## hydroxylated hexagonal La2O3(0001) (10.0 OH nm⁻²), reaction O-H* + Hf(NMe2)4 → O-Hf(NMe2)3* + HNMe2 (first ligand exchange), 1.20 nm² cell
rev-vdW-DF2//r²SCAN+rVV10 results
remark: not checked against measurements
reactant adsorption energy (negative if bound): -1.44 eV
ΔE_rxn from the separated reactants to the separated products: -1.23 eV
reaction energy ΔE, separated reactants → separated products, at the most favorable site found: -2.02 eV
pre-desorption reaction energy, from separated reactants to adsorbed products: -1.70 eV
product desorption energy: 0.47 eV

## OH-terminated amorphous SiO2 (4.1 OH nm⁻²), etch step (*O)SiF3 + HCOOH(g) → *OH + SiF3(OCHO)(g) (HCOOH breaking the last Si-O back bond; once the site has reacted with 2 HF), at the Si that starts bonded to F at 1.56, F at 1.57, F at 1.57 and O at 1.60 Å, whose 1.60 Å bond breaks, 1.45 nm² cell
rev-vdW-DF2//r²SCAN+rVV10 results
remark: not checked against measurements; one patch of a glass that a learned potential made; one site of one small amorphous model; the surface is metastable, as it has a lower form
E_ads of the reactant (negative if bound): -0.55 eV
ΔE (separated reactants → separated products): 0.57 eV
reaction energy ΔE at the most favourable site found (isolated reactants to isolated products): 0.37 eV
energy change on forming the adsorbed products from the separated reactants: 0.23 eV

## otherwise H-covered Si(110), reaction SiH2Cl2(g) → SiH2Cl* + Cl* (dissociative adsorption) at two bonded surface atoms (bare Ge and bare Ge), 1.25 nm² cell
RPBE//r²SCAN+rVV10 results
remark: not checked against measurements
reactant adsorption energy (negative if bound): 0.22 eV
product energy referenced to the separated reactants: -0.59 eV

## Si(111) capped by a monolayer of F, one on each topmost Si, etch step (*Si)3SiF + CF2(g) → (*Si)2SiF-CF2-*Si (CF2 inserting into the Si-Si back bond), 1.15 nm² cell
ωB97M-V//r²SCAN+rVV10 results
remark: not checked against measurements
reactant adsorption energy before reaction (negative means binding): -0.20 eV
energy of reaction, separated reactants to product: -1.04 eV

## otherwise H-terminated GaN(0001) with one Si atom substituted at the nearest equivalent top-layer site not bonded to the reaction site, reaction NH3(g) + CH3* → NH2* + CH4(g) (exchange with a surface group; the molecule's H atom bonds to the surface group's C atom, and the rest of the molecule stays on the surface) at a surface Ga atom, H on three top atoms in four, a neighbouring Ga bears H, 1.05 nm² cell
r²SCAN+rVV10 results
remark: not checked against measurements
reactant adsorption energy (negative if bound): -1.96 eV
ΔE_rxn from the separated reactants to the separated products: -0.68 eV
pre-desorption reaction energy, from separated reactants to adsorbed products: -0.69 eV
product desorption energy: 0.01 eV

## amorphous Al2O3 (7.2 F nm⁻²), ligand transfer F* + AlH(CH3)2 → H* + AlF(CH3)2, which hands H to a top Al atom (originally bonded to 2 O and 2 F), 1.11 nm² cell
ωB97M-V//r²SCAN+rVV10 results
remark: not checked against measurements; one patch of a glass that a learned potential made; the surface is metastable, as it has a lower form
reactant adsorption energy before reaction (negative means binding): -1.79 eV
ΔE_rxn (separated reactants → separated products): -0.17 eV

## β-Si3N4(0001), surface coverage 6.0 NH2 nm⁻² and 6.0 NH nm⁻², reaction N-AlMe2* + NH3 → N-AlMe(NH2)* + CH4 (co-reactant's ligand exchange; following N-H* + AlMe3 → N-AlMe2* + CH4; the grafted Al is bonded to one N and two NH2 of the surface), 1.50 nm² cell
RPBE//r²SCAN+rVV10 results
remark: not checked against measurements
reactant adsorption energy (negative if bound): -0.05 eV
ΔE_rxn from the separated reactants to the separated products: -0.82 eV
reaction energy ΔE, separated reactants → separated products, at the most favorable site found: -1.21 eV
pre-desorption reaction energy, from separated reactants to adsorbed products: -0.77 eV
product desorption energy: -0.05 eV

## monoclinic ZrO2(-111) with a bridging hydroxyl coverage of 4.5 OH/nm², reaction O-HfCl3* + H2O → O-HfCl2(OH)* + HCl (co-reactant's ligand exchange; following O-H* + HfCl4 → O-HfCl3* + HCl; the grafted Hf is bonded to two O and one OH of the surface), 1.33 nm² cell
r²SCAN+rVV10 results
remark: not checked against measurements
reactant adsorption energy (negative if bound): -1.41 eV
ΔE_rxn from the separated reactants to the separated products: 0.47 eV
reaction energy ΔE, separated reactants → separated products, at the most favorable site found: 0.07 eV

## hydrogen-covered GaN(000-1), reaction Ga(CH3)3(g) + H* → Ga(CH3)2* + CH4(g) (exchange with a surface group; the molecule's C atom bonds to the surface group's H atom, and the rest of the molecule stays on the surface) at a surface N atom, H on three top atoms in four, 1.05 nm² cell
rev-vdW-DF2//r²SCAN+rVV10 results
remark: not checked against measurements
reactant adsorption energy (negative if bound): -1.52 eV
ΔE_rxn from the separated reactants to the separated products: -0.90 eV
pre-desorption reaction energy, from separated reactants to adsorbed products: -1.05 eV
product desorption energy: 0.14 eV

## 4H-polytype SiC, (000-1) surface with bilayer steps, remaining dangling bonds terminated by H, reaction SiH3CH3(g) → SiH2CH3* + H* (dissociative adsorption; SiH2CH3 goes to the C atom and H to the Si atom) at an atom of a step's edge and a top atom bonded to it (bare Si and bare C), 2.62 nm² cell
RPBE//r²SCAN+rVV10 results
remark: not checked against measurements
reactant adsorption energy (negative if bound): 0.21 eV
product energy referenced to the separated reactants: -2.24 eV

## fluorinated wurtzite ZnO(10-10), with 11.9 F per nm², ligand transfer F* + Zn(CH3)2 → CH3* + ZnF(CH3), which hands CH3 to a top Zn atom (originally bonded to 4 F and 1 O), 1.34 nm² cell
HSE06-D3(BJ)//r²SCAN+rVV10 results
remark: not checked against measurements; the surface is metastable, as it has a lower form
reactant adsorption energy before reaction (negative means binding): -0.52 eV
ΔE_rxn (separated reactants → separated products, lowest-energy surface configuration found): 0.37 eV

## H-covered Ge(111), reaction SnCl4(g) + H* → SnCl3* + HCl(g) (exchange with a surface group; the two bonds swap partners) at a surface Ge atom, 1.25 nm² cell
HSE06-D3(BJ)//r²SCAN+rVV10 results
remark: not checked against measurements
reactant adsorption energy (negative if bound): -0.52 eV
ΔE_rxn from the separated reactants to the separated products: -0.76 eV
pre-desorption reaction energy, from separated reactants to adsorbed products: -1.06 eV
product desorption energy: 0.30 eV

## bare β-Ga2O3(010), ligand transfer O* + NbF5 → O-NbF4* + F*, which hands F to a top Ga atom (originally bonded to 3 O), 1.37 nm² cell
r²SCAN+rVV10 results
remark: not checked against measurements; a ligand has nearly transferred in the adsorbed state; the surface is metastable, as it has a lower form
reactant adsorption energy before reaction (negative means binding): -3.67 eV

## non-crystalline AlF3, ligand transfer F* + AlCl(CH3)2 → Cl* + AlF(CH3)2, which hands Cl to a top Al atom (originally bonded to 5 F), 1.39 nm² cell
HSE06-D3(BJ)//r²SCAN+rVV10 results
remark: not checked against measurements; one site of one small amorphous model
reactant adsorption energy before reaction (negative means binding): -2.05 eV
ΔE_rxn (separated reactants → separated products): 0.09 eV
energy of the adsorbed product state with respect to the separated reactants: -1.11 eV
E_des of the gaseous product: 1.20 eV

## clean 2×1-reconstructed Si(001) surface with one Sn impurity just beneath the reaction site, reaction GeH4(g) → GeH3* + H* (dissociative adsorption) at the two atoms of one dimer (bare Si and bare Si), 2.36 nm² cell
HSE06-D3(BJ)//r²SCAN+rVV10 results
remark: not checked against measurements
reactant adsorption energy (negative if bound): -0.49 eV
product energy referenced to the separated reactants: -2.44 eV

## anatase TiO2(101) without adsorbates, etch step HCl(g) → Cl (on 1 Ti) + H (on 1 O) (HCl splitting its H-Cl bond, starting over Ti and O), 1.16 nm² cell
ωB97M-V//r²SCAN+rVV10 results
remark: not checked against measurements
reactant adsorption energy before reaction (negative means binding): -0.53 eV
energy of reaction, separated reactants to product: -1.02 eV

## AlN(10-10), outermost Al atoms each bonded to one NH2, outermost N atoms each bonded to one H, reaction N-AlEt2* + H → N-AlEt* + C2H6 (ligand's removal by a hydrogen atom; following N-H* + AlEt3 → N-AlEt2* + C2H6; the grafted Al is bonded to one N and one NH2 of the surface), 0.93 nm² cell
HSE06-D3(BJ)//r²SCAN+rVV10 results
remark: not checked against measurements
reactant adsorption energy (negative if bound): -0.04 eV
ΔE_rxn from the separated reactants to the separated products: -1.29 eV
pre-desorption reaction energy, from separated reactants to adsorbed products: -1.56 eV
product desorption energy: 0.27 eV

## pristine amorphous InGaZnO4, etch step PF3(g) → F (on 1 In and 1 Zn) + PF2 (on 1 O) (PF3 breaking its P-F bond), 1.16 nm² cell
HSE06-D3(BJ)//r²SCAN+rVV10 results
remark: not checked against measurements; one patch of a glass that a learned potential made
E_ads of the reactant (negative if bound): -0.63 eV
relative energy of the product (separated reactants = 0): -1.39 eV

## clean MgO(100), ligand transfer O* + SF4 → O-SF3* + F*, which hands F to a top Mg atom (originally bonded to 5 O), 1.41 nm² cell
rev-vdW-DF2//r²SCAN+rVV10 results
remark: not checked against measurements
reactant adsorption energy before reaction (negative means binding): -1.22 eV
energy of reaction, separated reactants to product: -0.72 eV
reaction energy ΔE = E(product) − E(separated reactants), most favorable site found: -0.93 eV

## NiCl2 (10-14), ligand transfer Cl* + CF3COOH → CF3COO* + HCl, which hands CF3COO to a top Ni atom (originally bonded to 5 Cl), 1.44 nm² cell
rev-vdW-DF2//r²SCAN+rVV10 results
remark: not checked against measurements
reactant adsorption energy before reaction (negative means binding): -0.79 eV
ΔE_rxn (separated reactants → separated products): 0.61 eV
energy of the adsorbed product state with respect to the separated reactants: 0.21 eV
E_des of the gaseous product: 0.41 eV
ΔE_rxn (separated reactants → separated products, lowest-energy surface configuration found): 0.45 eV

## hydroxylated rutile SnO2(110) with terminal OH at 4.7 nm⁻² and bridging OH at 4.7 nm⁻², reaction O-GaMe2* + H2O → O-GaMe(OH)* + CH4 (co-reactant's ligand exchange; following O-H* + GaMe3 → O-GaMe2* + CH4; the grafted Ga is bonded to one O and one OH of the surface), 1.29 nm² cell
rev-vdW-DF2//r²SCAN+rVV10 results
remark: not checked against measurements; sensitive to the slab's thickness
reactant adsorption energy (negative if bound): -0.75 eV
ΔE_rxn from the separated reactants to the separated products: -1.29 eV
pre-desorption reaction energy, from separated reactants to adsorbed products: -1.45 eV
product desorption energy: 0.16 eV

## HfF4(100), ligand transfer F* + SOCl2 → Cl* + SOFCl, which hands Cl to a top Hf atom (originally bonded to 6 F), 1.52 nm² cell
r²SCAN+rVV10 results
remark: not checked against measurements
reactant adsorption energy before reaction (negative means binding): -1.20 eV
ΔE_rxn (separated reactants → separated products): 0.19 eV
energy of the adsorbed product state with respect to the separated reactants: -0.32 eV
E_des of the gaseous product: 0.50 eV

## clean Cu(110), etch step CH3Cl(g) → CH3 (on 2 Cu) + Cl (on 2 Cu) (CH3Cl breaking its C-Cl bond), 1.08 nm² cell
rev-vdW-DF2//r²SCAN+rVV10 results
remark: not checked against measurements
reactant adsorption energy before reaction (negative means binding): -0.42 eV
energy of reaction, separated reactants to product: -1.71 eV

## clean Si(001)-(2×1) surface, reaction SiH4(g) → SiH3* + H* (dissociative adsorption; SiH3 goes to the As atom and H to the Si atom) at the two atoms of one dimer (bare Si and bare As), 2.36 nm² cell
r²SCAN+rVV10 results
remark: not checked against measurements
reactant adsorption energy (negative if bound): -0.06 eV
product energy referenced to the separated reactants: -1.26 eV